Task: estimate the vdW-DF3-opt2 result for PdTe3 (R-3m).
Answer: net spin moment 0.00 μB/atom

Q: What does derived from AMSET without the carriers' screening of phonons (r2SCAN's bands fitted to HSE06's, with spin-orbit coupling), and from the phonons' Boltzmann equation (r2SCAN+rVV10) give for Hg2AsP3 (Pc) (temperature: 300)?
A: The dimensionless figure of merit at 600 K, optimized over hole concentration, with the phonon thermal conductivity scaled from 300 K is 1.68.

Task: estimate the HSE06 result for AlFeN2 (P-4m2).
Answer: calculated E_gap 2.68 eV

Q: What does r2SCAN+rVV10 give for SnSr3Te4 (Pm-3m)?
A: The calculated E_gap is 0.81 eV.

Q: What does derived from AMSET without the carriers' screening of phonons (r2SCAN's bands fitted to HSE06's, with spin-orbit coupling), and from the phonons' Boltzmann equation (r2SCAN) give for AlSb (F-43m) (temperature: 300)?
A: The ZT_max (n-type, T = 600 K, κph scaled from 300 K) is 0.14.

Q: What does r²SCAN give for the (11-2) surface of Sr3Ca2Ge2N6 (C2/m)?
A: The surface energy σ is 0.86 J/m2.

Task: estimate the r²SCAN result for Bi2FeO6Sc (P21).
Answer: V/N 13.1 Å³ per atom

Task: estimate the r2SCAN, for the best-conducting or the mean polarisation result for Ba2C3 (I-43d).
Answer: energy of the lowest-lying plasmon mode for the most conducting or the mean polarization 2.02 eV

Q: What does Boltzmann equation in PET-MAD, on a structure that the potential relaxed and DFT didn't give for Al2B2GeO12Zr2 (C2) (temperature: 300)?
A: The Tr(κL)/3 at 300 K (BTE, ML interatomic potential) is 8.55 W/m-K, the BTE-calculated κ_latt in the direction of easiest heat flow at 300 K (ML interatomic potential) is 10.20 W/m-K, the lattice thermal conductivity along the least conductive direction at 300 K (BTE, machine-learned potential) is 7.25 W/m-K, the ratio of maximum to minimum directional lattice thermal conductivity at 300 K from the Boltzmann transport equation with a machine learning interatomic potential is 1.41, the average lattice thermal conductivity without isotope scattering at 300 K from the Boltzmann transport equation with a machine-learned interatomic potential is 8.68 W/m-K and the average phonon linewidth-to-frequency ratio at 300 K from the Boltzmann transport equation with a machine-learned interatomic potential is 1.25 %.

Task: estimate the isotropic Eliashberg theory in r2SCAN result for MoNb3TiV7 (R3m) (spin-orbit: if heavy).
Answer: isotropic Eliashberg Tc (r2SCAN, SOC-corrected where applicable) 7.5 K

Q: What does r²SCAN give for CuPdTe (Pnma)?
A: The calculated E_gap is 0.00 eV.

Q: What does Boltzmann equation in r2SCAN+rVV10 give for Be3Se4Zn (P-43m) (temperature: 500)?
A: The Tr(κL)/3 at 500 K from DFT (r2SCAN) and the Boltzmann transport equation is 15.94 W/m-K, the lattice contribution to the thermal conductivity along the least conducting axis at 500 K, calculated by solving the BTE with the r²SCAN functional is 15.94 W/m-K, the ratio of maximum to minimum directional lattice thermal conductivity at 500 K from the Boltzmann transport equation with the r2SCAN functional is 1.00, the mean fractional phonon linewidth at T = 500 K from r²SCAN Boltzmann transport calculations is 1.02 % and the fraction of the phonon thermal conductivity carried by interband tunneling at 500 K (r2SCAN BTE) is 1.16 %.

Task: estimate the r²SCAN result for BRu3Ta (Pm-3m).
Answer: incompressibility 295 GPa

Task: estimate the r²SCAN result for Mo2O3(PO4)2 (Fmm2).
Answer: mass per unit volume 3.47 g cm⁻³, E_compound − E_competing phases 24 meV/atom and atomization energy per atom 5.45 eV atom⁻¹

Task: estimate the r²SCAN result for AlInY (P63/mmc).
Answer: net spin moment 0.00 μB/atom

Q: What does Boltzmann equation in PET-MAD, on a structure that the potential relaxed and DFT didn't give for Sr2GeO4 (P21/c) (temperature: 300)?
A: The off-diagonal share of the lattice thermal conductivity at 300 K in an MLIP-based BTE calculation is 23.00 %, the 4ph share of the total scattering rate of heat-carrying phonons at 300 K (phonon BTE with an ML potential) is 7.0 %, the cutoff MFP giving half of the total lattice thermal conductivity at 300 K by the BTE with a machine-learned force field is 12.2 nm, the κL along a at 300 K (MLIP, BTE) is 1.92 W/m-K, the κL along b at 300 K (BTE, MLIP) is 2.56 W/m-K and the c-axis phonon thermal conductivity κph at T = 300 K (Boltzmann transport equation, MLFF) is 1.60 W/m-K.